Relaxed structures from a DFT study of these cases:
- an O vacancy with added N near the interface of amorphous ZrO2 on amorphous Al2O3
- an O vacancy near the interface of amorphous ZrO2 on amorphous Al2O3

They can include metastable forms and reference structures, such as a clean host or a free molecule. Learned potentials proposed many of the starting structures, and made any amorphous part.

A periodic cell (Al52NO157Zr40, charge +3), relaxed in r2SCAN:
250
Lattice="11 0 0 0 11 0 0 0 23.5601" pbc="T T T"
O 0.705 4.517 0.111
Zr 0.011 6.544 0.19
Zr 1.115 9.476 0.278
Zr 4.605 2.238 0.415
O 2.317 0.142 0.512
O 9.595 3.093 0.515
O 3.839 5.374 0.498
O 6.929 7.179 0.542
Zr 8.098 1.79 0.79
O 9.848 8.161 0.996
Zr 7.899 8.878 0.999
Zr 4.401 10.003 1.054
O 1.36 7.661 1.443
O 8.507 10.91 1.385
O 4.287 7.753 1.451
O 0.835 1.92 1.62
O 7.445 4.942 1.567
O 6.213 9.79 1.78
Zr 5.4 5.744 1.885
O 4.286 1.025 1.989
O 4.99 3.624 2.031
Zr 10.987 3.77 2.133
O 10.179 5.745 2.08
O 0.572 9.979 2.241
O 6.933 1.597 2.57
Zr 2.012 0.592 2.734
O 3.193 9.812 2.739
Zr 10.62 8.226 2.898
O 1.665 4.296 2.969
O 8.443 8.962 3.08
Zr 8.363 5.349 3.329
Zr 2.959 7.864 3.266
O 3.939 6.094 3.372
O 6.667 6.669 3.369
Zr 7.413 10.763 3.391
Zr 5.177 2.297 3.568
O 9.537 3.595 3.614
O 1.162 7.124 3.916
O 3.265 1.575 4.102
O 9.034 0.733 4.215
O 6.998 3.933 4.193
O 9.412 7.001 4.308
O 6.026 9.579 4.444
O 0.964 0.748 4.478
Zr 2.739 4.816 4.519
O 4.462 3.803 4.716
Zr 7.461 7.939 4.845
O 10.913 9.075 4.829
Zr 8.358 2.524 5.027
O 6.481 1.481 5.19
O 3.41 8.235 5.283
Zr 10.376 10.858 5.502
O 1.73 3.342 5.602
O 7.553 6.014 5.72
Zr 0.068 7.157 5.723
O 8.474 9.62 5.688
Zr 5.917 4.697 5.928
Zr 2.356 1.404 5.955
O 1.658 5.836 5.992
Zr 4.803 9.459 6.119
O 4.197 0.426 6.284
O 10.056 2.022 6.293
O 4.225 5.822 6.347
O 10.19 5.392 6.393
O 6.455 8.295 6.631
O 7.726 3.526 6.718
O 1.381 10.841 6.791
Zr 0.675 4.145 7.137
O 4.914 3.229 7.176
Zr 2.949 6.942 7.336
O 1.028 8.069 7.288
Zr 5.818 1.386 7.394
Zr 8.456 5.362 7.569
Zr 7.878 9.54 7.627
O 9.973 10.447 7.553
O 7.825 0.777 7.656
O 1.534 2.367 7.916
O 8.981 7.558 7.873
O 3.687 8.763 7.95
O 5.848 10.326 7.941
O 6.395 5.353 7.978
Zr 9.559 1.621 8.249
O 9.983 3.797 8.428
O 1.495 5.606 8.423
Zr 0.755 9.829 8.356
O 3.986 0.994 8.905
Zr 5.115 4.206 8.957
O 6.181 2.433 9.247
O 3.947 6.184 9.289
O 0.002 0.734 9.529
Zr 4.326 10.043 9.478
O 3.218 3.651 9.638
O 8.543 5.644 9.617
O 8.58 9.516 9.645
Zr 2.185 1.726 9.748
O 2.159 10.465 9.832
Zr 9.447 7.503 9.925
O 0.335 8.487 10.027
O 8.955 2.202 10.139
O 5.92 8.524 10.095
Zr 2.128 5.211 10.236
O 0.878 3.667 10.595
Zr 9.563 4.12 10.598
O 5.717 10.923 10.835
Zr 4.735 7.178 10.917
Zr 5.566 1.899 11.103
O 5.486 4.144 11.061
O 10.629 6.02 11.056
O 3.536 8.814 11.125
Zr 7.34 9.721 11.228
O 3.634 1.706 11.437
Zr 10.14 0.995 11.467
O 8.431 7.869 11.606
Zr 1.457 9.222 11.556
O 1.238 1.437 11.772
O 3.003 6.287 11.772
O 8.169 0.464 11.98
O 8.205 4.45 12.152
O 10.203 2.892 12.287
Al 6.496 4.753 12.318
O 6.168 6.516 12.255
O 10.861 10.178 12.278
Al 0.913 3.265 12.363
Al 10.701 6.309 12.808
Al 2.703 1.254 12.902
O 0.93 7.64 12.922
O 6.407 2.193 12.954
Al 7.544 7.358 13.125
O 0.844 4.965 13.198
O 6.983 9.105 13.171
Al 2.439 6.821 13.385
O 2.093 10.461 13.379
O 2.196 2.886 13.534
Al 8.09 1.408 13.565
O 9.08 6.322 13.669
O 4.217 0.635 13.771
O 9.833 0.841 13.831
O 3.52 8.134 14.046
O 6.596 4.612 14.094
Al 0.278 10.73 14.084
Al 8.402 4.585 14.163
Al 5.587 1.507 14.387
N 3.147 5.417 14.386
Al 3.578 10.019 14.428
O 8.644 2.866 14.5
O 7.001 0.473 14.708
Al 1.679 4.107 14.824
O 4.403 5.678 14.85
Al 6.846 9.699 14.831
O 6.718 7.287 14.9
O 0.879 1.205 15.085
Al 10.259 2.184 15.098
Al 4.87 7.582 15.16
O 5.151 9.455 15.346
O 10.914 3.897 15.43
O 2.045 5.958 15.391
O 10.795 9.658 15.39
Al 5.541 4.429 15.457
O 5.249 2.684 15.673
O 8.202 9.17 15.823
O 8.436 5.226 15.958
O 3.108 10.827 15.961
Al 8.196 7.297 16.071
Al 2.191 1.358 16.244
O 2.439 3.205 16.185
O 9.991 7.095 16.347
O 9.664 1.241 16.484
Al 10.291 5.221 16.598
Al 9.296 10.43 16.553
Al 0.047 8.477 16.7
O 4.247 7.292 16.811
O 5.888 4.887 17.121
Al 2.366 6.351 17.155
Al 4.261 10.322 17.275
O 1.62 7.983 17.394
Al 5.549 2.313 17.464
Al 7.692 4.697 17.546
O 0.752 5.574 17.549
O 7.269 2.859 17.573
O 7.345 7.112 17.642
O 5.371 0.63 17.679
O 8.01 0.019 17.772
Al 8.56 1.685 17.753
O 10.328 9.707 17.819
O 2.496 1.55 17.945
Al 2.539 3.392 17.99
Al 5.591 7.56 17.959
O 9.579 4.409 18.086
O 5.464 9.272 18.116
O 3.211 5.165 18.166
O 2.906 10.112 18.438
O 4.414 3.127 18.604
Al 4.925 4.93 18.693
Al 6.749 10.329 18.777
Al 2.066 8.71 18.945
O 1.123 3.567 19.098
Al 0.134 5.087 19.218
O 9.16 2.064 19.335
O 7.616 5.132 19.289
O 5.307 6.568 19.345
Al 7.995 7.006 19.431
Al 10.631 10.402 19.428
Al 2.61 0.549 19.491
O 9.725 6.892 19.639
O 7.575 8.9 19.58
O 0.785 0.673 19.721
Al 8.797 3.839 19.794
O 0.627 9.029 19.9
O 1.085 6.258 20.228
O 3.016 7.933 20.177
O 6.645 0.444 20.252
Al 0.888 2.354 20.371
O 2.656 2.046 20.489
O 5.296 4.425 20.465
Al 3.905 3.228 20.634
Al 10.962 7.576 20.636
O 9.382 10.773 20.578
Al 8.221 1.266 20.695
O 10.25 4.236 20.728
O 3.682 10.675 20.78
O 7.788 3.021 21.026
Al 2.663 6.327 21.032
Al 5.755 6.088 21.138
O 7.261 7.029 21.142
Al 7.204 8.775 21.293
Al 5.237 0.304 21.445
O 2.929 4.557 21.371
Al 3.935 8.922 21.357
O 5.005 2.227 21.621
O 5.619 9.401 21.653
Al 6.345 3.456 21.834
O 4.358 6.958 21.895
O 0.384 2.411 22.093
O 0.072 8.09 22.341
Al 9.457 10.624 22.332
O 8.404 1.017 22.48
Al 10.312 3.861 22.547
O 6.414 5.075 22.529
O 8.31 9.297 22.567
O 2.001 6.413 22.757
O 9.386 5.511 22.922
O 3.126 8.9 23.042
O 0.018 10.957 23.036
Al 2.478 4.558 23.142
O 5.088 0.342 23.237
Al 1.243 1.532 23.446
O 2.731 2.78 23.434
O 6.54 2.723 23.504
Al 7.724 5.704 23.504
Al 3.505 7.098 23.521

A periodic cell (Al52NO157Zr40, charge +3), relaxed in r2SCAN:
250
Lattice="11 0 0 0 11 0 0 0 23.5601" pbc="T T T"
O 0.749 4.496 0.12
Zr 0.034 6.521 0.206
Zr 1.21 9.468 0.212
Zr 4.661 2.188 0.371
O 2.395 0.139 0.463
O 9.643 3.061 0.521
O 3.881 5.357 0.517
O 6.909 7.207 0.456
Zr 8.158 1.747 0.755
O 9.789 8.026 1.072
Zr 7.917 8.873 1.053
Zr 4.486 9.977 1.062
O 8.591 10.877 1.347
O 1.338 7.708 1.402
O 7.494 5.001 1.516
O 4.34 7.722 1.473
O 0.906 1.898 1.599
Zr 5.465 5.739 1.872
O 6.262 9.797 1.854
O 4.355 0.993 1.953
O 5.069 3.593 1.988
O 10.265 5.661 2.062
Zr 0.067 3.74 2.15
O 0.609 10.044 2.174
O 7.022 1.57 2.535
Zr 2.091 0.583 2.69
O 3.222 9.789 2.711
Zr 10.712 8.337 2.877
O 8.53 9.03 3.123
O 1.693 4.17 3.159
Zr 8.461 5.389 3.264
O 6.767 6.729 3.336
Zr 3.091 7.855 3.335
O 4.012 6.039 3.399
Zr 5.307 2.283 3.506
Zr 7.542 10.81 3.499
O 9.643 3.64 3.636
O 1.246 7.225 3.88
O 3.397 1.53 4.062
O 7.121 3.965 4.143
O 9.208 0.82 4.21
O 9.512 7.037 4.27
O 1.106 0.722 4.484
O 6.108 9.594 4.478
Zr 2.884 4.745 4.606
O 4.618 3.757 4.684
Zr 7.563 7.984 4.842
O 10.977 9.135 4.862
O 6.679 1.456 5.133
Zr 8.51 2.594 5.051
O 3.555 8.235 5.296
Zr 10.487 10.922 5.551
O 7.638 6.081 5.699
Zr 0.164 7.183 5.677
O 8.517 9.777 5.662
Zr 2.562 1.329 5.887
O 2.071 3.291 5.945
Zr 6.047 4.714 5.87
O 1.71 5.827 5.942
Zr 4.945 9.452 6.193
O 4.372 0.435 6.322
O 10.192 2.171 6.345
O 4.266 5.755 6.331
O 10.241 5.482 6.425
O 7.768 3.6 6.683
O 6.601 8.351 6.67
O 1.503 10.94 6.906
O 5.074 3.217 7.102
Zr 0.664 4.167 7.157
O 1.135 8.027 7.286
Zr 6.074 1.434 7.359
Zr 3.014 6.889 7.358
Zr 8.501 5.488 7.597
O 10.101 10.434 7.558
O 8.068 0.921 7.711
Zr 8.023 9.652 7.651
O 6.467 5.413 7.921
O 9.03 7.711 7.933
O 3.769 8.737 7.961
O 5.991 10.416 7.995
O 1.045 2.454 8.281
Zr 9.836 1.781 8.388
O 1.614 5.496 8.412
Zr 0.842 9.752 8.399
O 9.866 3.965 8.48
Zr 5.21 4.22 8.859
O 3.906 1.028 9.061
O 6.169 2.357 9.217
O 4.033 6.141 9.251
Zr 4.306 10.058 9.512
O 0.031 0.533 9.648
O 3.378 3.432 9.631
O 8.52 5.814 9.642
O 8.594 9.724 9.749
Zr 2.079 1.575 9.818
O 2.195 10.417 9.848
Zr 9.421 7.687 10.018
O 0.352 8.539 10.084
O 5.856 8.539 10.09
Zr 2.316 5.014 10.236
O 9.376 2.334 10.423
O 0.793 3.772 10.716
Zr 9.572 4.404 10.657
O 5.566 0.03 10.898
O 5.685 4.106 10.881
Zr 4.644 7.199 10.95
Zr 5.145 2.005 10.992
O 10.48 6.284 11.157
O 3.614 8.948 11.218
Zr 7.161 9.773 11.223
O 2.417 6.894 11.337
Zr 10.041 0.617 11.467
O 3.202 1.704 11.62
O 8.314 8.019 11.646
Zr 1.529 8.852 11.776
O 8.062 0.493 11.944
O 3.763 5.231 11.876
O 8.171 4.465 12.121
O 0.729 1.646 12.167
O 6.152 6.569 12.171
Al 6.443 4.795 12.259
N 2.521 5.727 12.306
O 10.813 9.927 12.335
Al 0.812 3.433 12.433
O 6.133 2.173 12.84
Al 10.503 6.35 12.927
O 10.619 4.549 13.018
Al 7.405 7.46 13.143
Al 2.341 1.369 13.194
O 6.779 9.196 13.17
O 0.897 7.412 13.313
O 1.982 10.413 13.317
Al 7.88 1.457 13.459
O 2.077 3.256 13.616
O 9.756 0.82 13.746
O 8.877 6.482 13.727
O 3.874 0.816 14.05
O 6.561 4.688 14.016
Al 2.534 6.636 14.032
Al 0.2 10.652 14.033
Al 8.374 4.634 14.067
O 3.387 8.216 14.088
O 8.625 2.876 14.289
Al 5.385 1.624 14.39
Al 3.417 10.034 14.45
O 4.229 5.934 14.638
O 6.845 0.582 14.658
Al 6.731 9.81 14.835
O 0.956 1.213 14.904
O 6.634 7.346 14.895
Al 10.15 2.14 15.018
Al 1.536 3.962 15.16
Al 4.81 7.606 15.155
Al 5.341 4.724 15.277
O 1.796 5.722 15.372
O 5.045 9.539 15.351
O 10.721 9.682 15.405
O 5.133 2.958 15.511
O 10.819 3.765 15.569
O 8.13 9.215 15.747
O 8.389 5.189 15.911
Al 8.146 7.308 15.993
O 2.79 10.525 16.022
Al 2.164 1.17 16.287
O 2.438 3.026 16.283
O 9.93 7.083 16.341
O 9.588 1.212 16.406
Al 9.248 10.408 16.52
Al 10.149 5.171 16.638
Al 10.994 8.46 16.684
O 4.286 7.454 16.837
O 5.794 4.952 17.035
O 5.028 0.764 17.086
Al 2.105 6.195 17.114
Al 4.256 10.207 17.143
Al 5.404 2.404 17.234
O 1.558 7.892 17.351
O 7.151 2.821 17.475
Al 7.572 4.638 17.466
O 0.573 5.496 17.636
O 7.362 7.148 17.621
Al 8.467 1.674 17.686
O 7.944 10.996 17.734
O 10.276 9.697 17.808
O 2.34 1.413 17.998
O 9.436 4.275 18.042
Al 5.623 7.625 17.955
Al 2.506 3.249 18.07
O 3.11 5.139 18.105
O 5.573 9.376 18.13
O 4.347 3.113 18.545
O 2.996 10.002 18.471
Al 4.842 4.965 18.609
Al 2.094 8.613 18.892
Al 6.941 10.168 18.885
O 1.081 3.513 19.151
O 7.546 5.093 19.227
O 9.11 1.988 19.267
Al 0.068 5.037 19.316
O 5.295 6.584 19.318
Al 8.019 6.901 19.404
Al 10.642 10.334 19.427
Al 2.629 0.433 19.514
O 9.752 6.74 19.648
Al 8.734 3.774 19.722
O 7.706 8.778 19.655
O 0.811 0.554 19.843
O 0.617 8.921 19.822
O 6.661 0.382 20.213
O 2.993 7.872 20.193
O 1.074 6.171 20.306
O 2.698 1.994 20.449
Al 0.926 2.262 20.388
O 5.274 4.4 20.394
Al 3.926 3.197 20.612
Al 10.965 7.514 20.642
O 9.378 10.708 20.56
Al 8.231 1.22 20.66
O 10.154 4.171 20.725
O 3.699 10.615 20.818
O 7.742 2.955 20.951
Al 5.751 6.03 21.084
Al 2.668 6.284 21.055
O 7.301 6.913 21.154
Al 3.975 8.851 21.337
Al 5.275 0.233 21.423
O 2.953 4.517 21.383
Al 7.258 8.649 21.365
O 5.018 2.186 21.605
O 5.67 9.328 21.59
Al 6.352 3.411 21.811
O 4.387 6.92 21.883
O 0.43 2.411 22.093
O 0.079 8.083 22.341
Al 9.491 10.585 22.325
O 8.456 0.996 22.439
Al 10.327 3.842 22.547
O 6.394 5.023 22.502
O 8.347 9.257 22.603
O 2.044 6.398 22.785
O 9.411 5.495 22.912
O 3.202 8.866 23.044
O 0.072 10.933 22.996
O 5.187 0.282 23.214
Al 2.521 4.537 23.152
Al 1.295 1.518 23.425
O 2.784 2.763 23.434
Al 7.722 5.738 23.411
O 6.591 2.682 23.474
Al 3.564 7.072 23.526

A periodic cell (Al52NO157Zr40, charge +2, net moment 1 μB), relaxed in r2SCAN:
250
Lattice="11 0 0 0 11 0 0 0 23.5601" pbc="T T T"
O 0.714 4.515 0.109
Zr 0.022 6.543 0.192
Zr 1.143 9.479 0.278
Zr 4.617 2.236 0.42
O 2.342 0.145 0.509
O 9.611 3.089 0.521
O 3.851 5.372 0.512
O 6.938 7.193 0.518
Zr 8.112 1.791 0.786
O 9.855 8.137 1.023
Zr 7.921 8.872 1.039
Zr 4.429 10 1.056
O 1.367 7.669 1.438
O 8.527 10.912 1.388
O 4.313 7.749 1.459
O 0.857 1.913 1.629
O 7.469 4.959 1.562
O 6.231 9.789 1.808
Zr 5.432 5.739 1.885
O 4.308 1.024 1.99
O 5.016 3.621 2.034
Zr 0.018 3.767 2.137
O 10.216 5.73 2.084
O 0.599 9.99 2.235
O 6.963 1.601 2.567
Zr 2.045 0.591 2.746
O 3.217 9.809 2.736
Zr 10.678 8.228 2.905
O 1.703 4.28 2.974
O 8.489 8.986 3.105
Zr 8.402 5.358 3.336
Zr 3.025 7.867 3.302
O 3.994 6.088 3.388
O 6.721 6.69 3.359
Zr 7.456 10.786 3.409
Zr 5.216 2.294 3.582
O 9.582 3.595 3.624
O 1.23 7.122 3.915
O 3.328 1.533 4.131
O 7.048 3.93 4.187
O 9.077 0.719 4.259
O 9.485 7.01 4.304
O 1.005 0.738 4.485
Zr 2.783 4.802 4.52
O 6.097 9.602 4.484
O 4.513 3.804 4.721
O 0 9.074 4.833
Zr 7.533 7.949 4.859
Zr 8.42 2.526 5.049
O 6.529 1.484 5.186
O 3.484 8.248 5.29
Zr 10.439 10.835 5.549
O 1.797 3.317 5.604
O 7.64 6.014 5.686
Zr 0.146 7.163 5.739
O 8.58 9.576 5.73
Zr 5.992 4.707 5.918
Zr 2.393 1.367 5.981
O 1.725 5.832 5.988
Zr 4.878 9.455 6.164
O 10.139 2.045 6.31
O 4.234 0.416 6.365
O 10.262 5.402 6.396
O 4.293 5.825 6.369
O 6.53 8.286 6.647
O 7.804 3.548 6.712
O 1.397 10.811 6.8
Zr 0.718 4.107 7.125
O 5.029 3.251 7.173
O 1.098 8.045 7.331
Zr 5.896 1.401 7.435
Zr 3.013 6.92 7.369
O 7.903 0.79 7.637
Zr 8.543 5.384 7.586
O 10.031 10.449 7.603
Zr 7.957 9.528 7.665
O 1.599 2.333 7.929
O 6.488 5.402 7.936
O 9.058 7.558 7.922
O 3.784 8.723 7.976
O 5.935 10.323 7.961
Zr 9.637 1.62 8.273
O 10.048 3.806 8.442
O 1.596 5.526 8.406
Zr 0.816 9.81 8.442
Zr 5.243 4.253 8.949
O 4.182 1.048 9.008
O 6.32 2.488 9.242
O 4.063 6.154 9.344
Zr 4.392 10.066 9.494
O 0.084 0.721 9.559
O 3.367 3.546 9.56
O 8.59 5.643 9.63
O 8.618 9.523 9.679
O 2.287 10.51 9.732
Zr 2.232 1.672 9.783
Zr 9.503 7.505 10.01
O 9.029 2.185 10.137
O 0.365 8.537 10.123
O 5.967 8.499 10.091
Zr 2.264 5.055 10.188
O 0.943 3.633 10.62
Zr 9.578 4.121 10.65
Zr 4.766 7.258 10.947
O 5.766 10.923 10.867
Zr 5.533 1.914 11.034
O 5.503 4.158 11.051
O 10.571 6.041 11.186
O 2.27 6.915 11.219
O 3.642 8.938 11.216
Zr 7.383 9.74 11.27
Zr 10.194 0.939 11.486
O 3.617 1.72 11.475
O 8.448 7.903 11.659
O 1.251 1.436 11.842
Zr 1.52 8.975 11.817
O 8.206 0.465 11.971
O 8.202 4.444 12.144
N 2.945 6.099 12.102
O 6.202 6.557 12.224
O 10.21 2.845 12.286
Al 6.498 4.781 12.309
O 10.901 10.114 12.328
Al 0.921 3.236 12.402
O 6.391 2.196 12.885
Al 10.741 6.289 12.944
Al 2.71 1.28 12.96
Al 7.552 7.383 13.169
O 6.964 9.14 13.204
O 0.735 4.844 13.268
O 0.995 7.563 13.258
O 2.097 10.474 13.408
Al 8.07 1.437 13.525
O 2.243 2.957 13.583
O 9.066 6.318 13.714
O 4.207 0.68 13.829
O 9.804 0.826 13.84
Al 2.652 6.694 13.958
O 6.574 4.659 14.072
O 3.51 8.264 14.139
Al 0.269 10.736 14.096
Al 8.359 4.607 14.197
Al 5.571 1.614 14.374
O 8.612 2.88 14.473
Al 3.573 10.07 14.477
O 4.32 5.918 14.575
O 6.981 0.552 14.697
Al 1.511 4.114 14.895
O 6.747 7.316 14.908
Al 6.83 9.787 14.854
O 0.844 1.24 15.074
Al 10.195 2.175 15.102
Al 4.901 7.587 15.166
Al 5.33 4.673 15.31
O 1.915 5.854 15.352
O 5.163 9.534 15.427
O 10.772 9.691 15.419
O 10.803 3.874 15.511
O 5.155 2.871 15.553
O 8.185 9.214 15.829
O 8.386 5.243 15.986
O 3.017 10.816 15.982
Al 8.171 7.339 16.092
O 2.353 3.213 16.213
Al 2.147 1.358 16.261
O 9.948 7.112 16.379
O 9.601 1.249 16.49
Al 10.193 5.215 16.647
Al 9.287 10.447 16.56
Al 0.021 8.486 16.698
O 4.317 7.375 16.821
O 5.789 4.923 17.059
Al 2.178 6.268 17.08
Al 4.304 10.334 17.21
Al 5.448 2.443 17.323
O 5.245 0.769 17.437
O 1.593 7.955 17.362
O 7.192 2.878 17.535
Al 7.584 4.688 17.517
O 0.634 5.553 17.614
Al 8.466 1.69 17.738
O 7.335 7.164 17.673
O 7.975 0.008 17.789
O 10.304 9.712 17.832
O 2.409 1.552 17.967
Al 2.478 3.395 18.008
Al 5.592 7.637 17.987
O 9.501 4.371 18.108
O 3.124 5.209 18.136
O 5.509 9.363 18.194
O 2.946 10.089 18.425
O 4.338 3.179 18.578
Al 4.843 4.995 18.641
Al 2.092 8.683 18.903
Al 6.866 10.246 18.883
O 1.093 3.571 19.156
O 9.101 2.046 19.313
Al 0.069 5.08 19.281
O 7.556 5.133 19.268
O 5.282 6.601 19.35
Al 7.999 6.965 19.445
Al 10.64 10.385 19.436
Al 2.623 0.522 19.475
O 9.731 6.83 19.666
O 7.656 8.851 19.663
O 0.8 0.636 19.768
Al 8.747 3.825 19.765
O 0.634 8.992 19.86
O 3 7.92 20.185
O 6.652 0.424 20.263
O 1.067 6.225 20.282
Al 0.919 2.319 20.389
O 5.282 4.43 20.435
O 2.679 2.022 20.487
Al 3.912 3.227 20.599
Al 10.969 7.566 20.64
O 9.389 10.768 20.584
Al 8.22 1.266 20.699
O 10.177 4.225 20.745
O 3.69 10.654 20.786
O 7.76 3.012 21.018
Al 2.658 6.318 21.041
Al 5.738 6.069 21.123
O 7.266 6.978 21.169
Al 5.239 0.292 21.445
O 2.938 4.547 21.377
Al 7.217 8.716 21.364
Al 3.942 8.904 21.353
O 5.001 2.224 21.612
O 5.633 9.377 21.655
Al 6.328 3.451 21.828
O 4.36 6.953 21.898
O 0.399 2.415 22.099
O 0.077 8.099 22.343
Al 9.47 10.62 22.339
O 8.421 1.017 22.48
Al 10.311 3.86 22.548
O 6.386 5.061 22.539
O 8.328 9.291 22.602
O 2.014 6.411 22.773
O 9.391 5.515 22.934
O 0.033 10.958 23.041
Al 2.492 4.555 23.146
O 3.147 8.895 23.051
O 5.113 0.337 23.236
O 2.742 2.781 23.448
Al 1.258 1.531 23.453
O 6.55 2.714 23.499
Al 7.719 5.711 23.482
Al 3.52 7.095 23.532
